- pair of neutral B and Ni atoms in vacuum, most stable electronic state found, E = 0 for the dissociated atoms: scalar-relativistic Hartree-Fock (remark: not checked against measurements) pair potential V(r) at r = 1.4 Å 4.010 eV